Calculated properties

| Formula | Space group | Case | Functional | Remark | Result |
|---|---|---|---|---|---|
| gas-phase reaction CH3CH2NH2 → CH2NH2 + CH3 | - | - | optB88-vdW//PBE0-D3(BJ) | not checked against measurements | reaction enthalpy at 298 K 324.8 kJ/mol |
| amorphous In-Ga-Zn oxide (In:Ga:Zn = 1:1:4) | - | Zn atom (bonded to 5 O; to 4 O without the defect; 2.74 Å from the defect) at interstitial H (charge -1; as H on metal; nearest metals Zn at 1.8 Å, Ga at 1.8 Å, Zn at 2.2 Å, Zn at 2.5 Å and Zn at 2.7 Å) | r²SCAN | such values missed their lab check; a learned potential made the glass; usually not the lowest form at this charge | quadrupole coupling C_Q of ⁶⁷Zn -18.9 MHz; field-gradient asymmetry η 0.58 |
| tin interstitial in amorphous LaAlO3 | - | +3 charge state, Fermi level at the middle of the gap, averaged over supercells using the most stable site in each | r2SCAN+rVV10 on r2SCAN geometries | not checked against measurements; a learned potential made the glass | solution energy (against bulk Sn) 1.50 eV; solution energy (against a free Sn atom) -1.89 eV |
| unsupported 6-cation-layer (001) slab cleaved from ferroelectric o-ZrO2 (Pca21) | - | polar direction c, 1×2 lateral cell, positive face capped with 2 OH⁻ and negative face with 2 H⁺, 2 Ga atoms on the Zr sublattice and 1 vacant O site per 53 Å² cell, dopants confined to the outermost cation layer of the negative-polarity face | one-shot HSE06 on r2SCAN+rVV10 orbitals and geometries | not checked against measurements; sensitive to the arrangement of H; the k-mesh can miss a band edge | ionisation energy (polarization's positive face) 7.56 eV; ionisation energy (polarization's negative face) 6.47 eV; electron affinity (polarization's positive face) 2.71 eV; electron affinity (polarization's negative face) 1.62 eV; theoretical band gap (counting any surface states) 4.8 eV |
| O vacancy near the interface of orthorhombic Hf0.5Zr0.5O2(100) on amorphous Al2O3 | - | layer: amorphous Al2O3, distance from interface 1: 4.2 Å, bonded atoms: 3 Al | HSE | one site in one model; shallow levels aren't counted; a lower structure may be missing | stable charge with the Fermi level at the VBM of orthorhombic Hf0.5Zr0.5O2 2 e; stable charge with the Fermi level at the CBM of orthorhombic Hf0.5Zr0.5O2 0.00 e |
| 4H-SiC | - | (Mg(Si)–F(i)) defect complex, 4H polytype, charge +1, C1 but nearly Cs symmetry, local vibrational mode: the 4th highest of 5, in a phonon gap | r²SCAN | the ground state's spin is unsure | share of the mode's kinetic energy (on a Si 2.57 Å from the defect's Mg) 0.02; angle of the motion from the c axis (for the defect's Mg) 15 degrees |
| protonolysis reaction SiHF2N(CH3)2(g) + HF(g) → SiF3N(CH3)2(g) + H2(g) | - | - | ωB97X-D3(BJ) | - | Si-H distance (reacting bond in the first reactant) 1.47 Å; Si-H Mayer bond order (reacting bond in the first reactant) 0.96; Hirshfeld charge on the Si in the first reactant 0.52 e; H-F distance (reacting bond in the second reactant) 0.93 Å; H-F Mayer bond order (reacting bond in the second reactant) 0.97 |
| amorphous indium-gallium oxide (2:1 In:Ga) | - | Ga atom (bonded to 4 O; 2.94 Å from the defect) at an O vacancy (charge +2; the missing O was bonded to 3 In; nearest metals In at 2.3 Å, In at 2.6 Å, Ga at 2.9 Å, In at 3.3 Å and Ga at 3.4 Å) | HSE06 on r2SCAN geometries | such values missed their lab check; a learned potential made the glass | quadrupole coupling C_Q of ⁷¹Ga 19.8 MHz |
| amorphous multicomponent oxide with In, Ga and Zn cations in a mole ratio of 3:2:1 | - | O atom (bonded to 2 In and 1 Ga; 3.04 Å from the defect) at an O vacancy holding one H (charge +1; as H on metal; the missing O was bonded to 1 Ga and 3 Zn; nearest metals Ga at 1.8 Å, Zn at 2.1 Å, Zn at 2.4 Å, Zn at 2.5 Å and In at 3.2 Å) | HSE06 on r2SCAN geometries | such values missed their lab check; a learned potential made the glass | quadrupole coupling C_Q of ¹⁷O 5.30 MHz |
| (10-14) facet of FeCl2 | - | reaction Fe(CO)2* + 2 Cl* → Fe vacancy + FeCl2(CO)2(g) at a top Fe atom (originally bonded to 5 Cl), surface unit cell of 1.50 nm² | RPBE//r2SCAN+rVV10 | not checked against measurements; includes a rearrangement of the surface; its electronic state is in doubt; the vacancy's form may be peculiar to r2SCAN+rVV10 | desorption energy of the etch product -0.73 eV |
| hydroxylated (-111)-oriented monoclinic ZrO2 with 4.5 bridging OH nm⁻², plus 0.8 adsorbed HCl nm⁻² | - | surface unit cell of 1.33 nm² | r2SCAN+rVV10 | a rebuilt layer, which a real surface needn't reach | highest occupied level of the slab's upper half (relative to vacuum) -6.67 eV; lowest unoccupied level of the slab's upper half (relative to vacuum) -2.38 eV |
| the gas-phase ligand exchange RhHF5 + AlH3 → RhH2F4 + AlH2F | - | - | CCSD(T)//ωB97X-D3(BJ) | not checked against measurements; a large T1 diagnostic; a species has a lower, rearranged form; a species is a high-lying quartet, not what would really form | reaction enthalpy at 298 K -291.9 kJ/mol |
| amorphous indium-zinc oxide (1:5 In:Zn) | - | Zn atom (bonded to 4 O; 3.91 Å from the defect) at interstitial H (charge +1; as a hydroxyl; nearest metals Zn at 2.3 Å, Zn at 2.3 Å, Zn at 2.6 Å, Zn at 2.6 Å and Zn at 2.7 Å) | HSE06 on r2SCAN geometries | such values missed their lab check; a learned potential made the glass | quadrupole coupling C_Q of ⁶⁷Zn -12.9 MHz |
| the reaction IrF* → Ir* + F* on Si-terminated IrSi(011) (axes b < a < c) precovered with 5.1 F per nm² | - | 1.57 nm² cell | RPBE//rev-vdW-DF2 | the surface itself rearranges; the clean surface's value is doubtful | energy of the transition state less that on the clean surface, both relative to the gas 0.54 eV |
| Al8SbAs7 | F-43m | P on Al's site, an ordered alloy, on the 16e site with 3 As + 1 Sb neighbours at a mean 2.49 Å | DD-RSH-CAM | - | emission width at 300 K (electron capture at charge +2) 0.26 eV |
| bare tetragonal SrTiO3(001), TiO2-ended | - | ordered monolayer of the amine C4H11N (R-NH2 → RNH2*, R = butyl), molecular coverage 4.95 nm⁻², 3 per periodic cell | rev-vdW-DF2 | this kind of calculation missed its lab check; such tilts were far too large | mean tilt of the tails from the surface normal 23.3 degrees |
| adsorbate-free Cu (111) facet | - | C atom (bonded to H and C, and to 3 Cu of the surface; one of 2 alike) of intact adsorbed C2H2, coverage 1.14 × 10¹⁴ cm⁻² | r2SCAN+rVV10 | - | bond length C-H 1.09 Å; bond length C-C 1.37 Å; shortest bond length C-Cu (to the surface) 2.02 Å; longest bond length C-Cu (to the surface) 2.09 Å; height above the adsorbate-free surface's top heavy atom 1.5 Å |
| the reaction H2* → 2 H* on Ir(211) precovered with 2.2 (EtCp) per nm² | - | 1.82 nm² cell | harmonic transition-state theory on RPBE//rev-vdW-DF2 | any barrier to entering the layer is left out; the saddle is mainly another motion than the bond's breaking | log10 of the reaction probability per collision from the gas (300 °C, if the layer doesn't block it) -3.7 |
| Si-Br scission by HF2⁻ (aq., Si(SiH3)3-Br cluster for post-halogen-etch Si) | - | no further explicit solvent waters, etchant at 1 M, associative pathway | DLPNO-CCSD(T)/CBS//B3LYP-D4 plus ωB97M-V/SMD solvation | this method missed its lab check; the change with temperature is unreliable; rough, as its top isn't a saddle; with so few waters the barrier may be far off | log10 of the Eyring rate per bond in s⁻¹ (80 °C, 1 mol/L of etchant) 7.8 |
| alpha-cristobalite SiO2 (101) surface carrying 4.9 × 10¹⁴ single silanols/cm² | - | band of the O-H stretch of weakly hydrogen-bonded OH bonded to Si (the lower in wavenumber of 2 such; 2 modes per cell) at the reacting site before the step O-H* + HfCp2Me2 → O-Hf(C5H5)2Me* + CH4, 1.6 nm² supercell | rev-vdW-DF2 | such values missed their lab check in r2SCAN+rVV10 | harmonic wavenumber (intensity-weighted mean) 3539 cm-1 |
| the transition state in the aqueous cleavage of the Si-H bond of Si(SiH3)2(OH)-H (a cluster model of silicon) by acid hydrolysis with H3O⁺ | - | 3 further explicit waters, etchant at 1 mol/L, direct path with no adduct; at this point: Si-O forms, Si-H breaks and 2 H transfers | B3LYP-D4/C-PCM | - | Si-H distance (bond to the leaving group) 1.739 Å; magnitude of the imaginary frequency 821 cm-1; Si-O distance (forming bond) 1.929 Å; angle between the forming bond and the bond to the leaving group 175 degrees |
| third saddle point along the neutral hydrolysis path of the Si-O bond of SiF3-OSiH3 (cluster model for SiO2) in water | - | 1 further explicit water, in pure water, associative path; at this point: Si-O breaks | ωB97M-V/SMD//B3LYP-D4 | - | Si-O Wiberg bond order (bond to the leaving group) 0.14; intrinsic atomic orbital charge on the central Si 2.10 e; intrinsic atomic orbital charge on the leaving O -0.89 e |
| O vacancy with Mg in place of Hf beside it near the interface of amorphous HfO2 on amorphous SiO2 | - | within non-crystalline HfO2, 0.3 Å from interface no. 1 | HISS | one site in one model; the same calculation in HSE06 missed its lab check | transition level above valence band of amorphous HfO2 (0/-2) 5.09 eV |
| fluorinated m-HfO2(-111) slab with 18.3 F atoms per nm² of surface | - | surface Hf atom (bonded to 5 F and 2 O, and to Cl of the adsorbate; 1.1 Å below the adsorbate-free surface's top heavy atom) beside intact adsorbed AlCl3, coverage 0.76 × 10¹⁴ cm⁻² | HSE06 ΔSCF on r2SCAN+rVV10 geometries | its lab check passed, but had no case like this; the surface is metastable, as it has a lower form; its calibration, in a metal, may not carry over; a bond of the surface opens; less sure, as electrons probably drifted into a level that the hole pulls down; less sure for a transition metal in a compound | core-level Hf 4f7/2 binding energy (from the vacuum level of the adsorbate-free surface, calibrated to one measured line) 26.09 eV |